First-principles data

Task: estimate the rev-vdW-DF2 result for SiMe3(NHSiMe3) adsorbed on bare Mo(110) (coverage 0.89 per nm², intact).
Answer: minimum C-Mo distance between adsorbate C and surface Mo 2.65 angstrom

Task: estimate the rev-vdW-DF2 result for the Mo$_2$N(001) slab (β phase, Mo/N termination) with CHC adsorbed.
Answer: nearest surface Mo distance from adsorbate C 2.16 angstrom, C-C bond length of the adsorbed species 1.36 angstrom and C–H bond length in the adsorbate 1.09 angstrom